Q: What does rev-vdW-DF2 give for a neutral missing tungsten atom (next to 6 Se) in trigonal W₂MoSe₂Te₄ (P3m1, #156) (vs. pure elements, 36 atoms/cell)?
A: The ΔE_f is 4.2 eV.

Q: What does HSE give for a neutral copper-on-manganese antisite in monoclinic CuMnSeTe (Cm, #8) (vs. pure elements, 32 atoms/cell) (remark: doubtful: it includes the strain energy of another functional's geometry)?
A: The ΔE_f is 1.5 eV.